gaseous MoCl2Br2, name: dibromodichloromolybdenum / ωB97M-V//ωB97X-D3(BJ) (remark: not checked against measurements) / vertical ionization energy 8.92 eV / adiabatic ionization energy 8.78 eV / vertical electron affinity 2.22 eV / adiabatic electron affinity 3.01 eV / anion vertical detachment energy 3.68 eV
uncovered (110) face of molybdenum, C atom (in CH3N; bonded to 3 H and N) of the adsorbed product of the step NMe2* → NMe* + CH3* (earlier: NMe2 is adsorbed alone), coverage 0.89 per nm² / PBEsol ΔSCF on r²SCAN+rVV10 geometries (remark: not checked against measurements; the product may have lower forms) / core-level C 1s binding-energy shift (relative to C bonded to 3 H and N in gaseous HNMe2, after adding the adsorbate-free surface's work function) -1.46 eV
gas-phase reaction BFCl2 → BCl2 + F / a collision-limit estimate on CCSD(T)//PBE0-D3(BJ) (remark: not checked against measurements) / log10 of an upper bound on the high-pressure rate constant in s⁻¹ (200 °C) -58.4 / log10 of an upper bound on the high-pressure rate constant in s⁻¹ (300 °C) -45.2 / log10 of an upper bound on the high-pressure rate constant in s⁻¹ (400 °C) -35.9
bare RuAl(110) surface, F atom (bonded to Al and Ru of the surface) of reacted MoF6 (split into F5Mo (on Al and Ru) and F (on Al and Ru)), coverage 1.00 per nm² / r²SCAN on r²SCAN+rVV10 geometries (remark: other products may be lower) / Bader charge of F (ground state) -0.83 e / Bader charge of F (with the core hole, counting its charge) -0.11 e / adsorbate's gain of Bader electrons with the core hole (which overstates the charge transfer) 0.33
amorphous In-Ga-Zn oxide (In:Ga:Zn = 1:3:2), O atom (bonded to 1 In and 2 Ga; 3.38 Å from the defect) at an O vacancy (charge +2; the missing O was bonded to 2 In, 1 Ga and 1 Zn; nearest metals Ga at 2.1 Å, In at 2.3 Å, Zn at 2.5 Å, In at 2.7 Å and Ga at 3.6 Å) / r²SCAN (remark: not checked against measurements; a learned potential made the glass; includes a lasting rearrangement of the glass; without the cell's charged background, about 0.2 eV higher per unit of positive charge; with the core hole its sign may differ) / initial-state O 1s binding-energy shift (relative to its element's mean in the defect-free film) -0.25 eV / initial-state O 1s binding-energy shift (relative to the same atom without the defect) 0.08 eV
Si–Si bond rupture in aqueous medium with HF as the etching species (silicon represented by the cluster Si(SiH3)3–SiH3), 3 further explicit waters, etchant at 1 mol/L, associative path / B3LYP-D4/C-PCM (remark: this method missed its lab check) / Gibbs energy rise at 25 °C (between the two points that set ωB97M-V's barrier) 166.4 kJ/mol
bare Pt(111), reaction HfCp2Cl2 → Hf(C5H5)Cl2* + C5H5* (HfCp2Cl2 = dichlorobis(cyclopentadienyl)hafnium), 1.07 nm² cell / rev-vdW-DF2//r²SCAN+rVV10 (remark: r2SCAN+rVV10 missed its lab check on barriers; a lower, reacted state exists; its electronic state is in doubt; the saddle covers only part of the step; the saddle may be that of another motion) / activation barrier (from the adsorbed state) 0.32 eV
free-standing HfO2 slab (parent phase: antipolar orthorhombic Pbca, orientation: (100), cation layers: 3), indexed on a 10.0 × 5.2 × 5.0 Å cell, bare / r²SCAN+rVV10 (remark: not checked against measurements; it may have no barrier to the lower form; only metastable) / polar displacement of the cations relative to the anions in the film's middle (in-plane magnitude) 0.081 Å / polar displacement of the cations relative to the anions in the film's middle (out-of-plane magnitude) 0.014 Å
an isolated pair of neutral Cl and As atoms, lowest electronic state found / scalar-relativistic r²SCAN / highest occupied orbital energy (1.1 Å apart) -3.51 eV / highest occupied orbital energy (1.2 Å apart) -3.66 eV / highest occupied orbital energy (1.3 Å apart) -3.85 eV / highest occupied orbital energy (1.4 Å apart) -4.08 eV / highest occupied orbital energy (1.5 Å apart) -4.32 eV / highest occupied orbital energy (1.6 Å apart) -4.58 eV
tetragonal polymorph of ZrO2 (P42/nmc) with titanium replacing 6.25% of the host cations, clamped to the polar phase's (001) plane at -1% biaxial strain, in its own lowest orientation, one quasi-random Zr30Ti2O64 cell / DFT-LDA (remark: not checked against measurements) / shortest edge of the pseudocubic cell 4.945 Å / middle edge of the pseudocubic cell 5.040 Å / longest edge of the pseudocubic cell 5.149 Å
D024 HfPt3 (P63/mmc), r2SCAN structure / GGA-PBEsol / product ρλ of resistivity and mean free path (constant mean free path, along a) 104 ×10⁻¹⁶ Ω m² / product ρλ of resistivity and mean free path (constant mean free path, along c) 49.5 ×10⁻¹⁶ Ω m² / product ρλ of resistivity and mean free path (constant mean free path, from the conductivity's mean over directions) 76.2 ×10⁻¹⁶ Ω m²
the gas-phase ion-pair formation e⁻ + ZnCl(hmds) → ZnCl⁻ + hmds⁺ (rearranged) + e⁻, hmds: bis(trimethylsilyl)amido / r²SCAN-D4//ωB97X-D3(BJ) (remark: not checked against measurements) / thermochemical threshold energy at 0 K 7.48 eV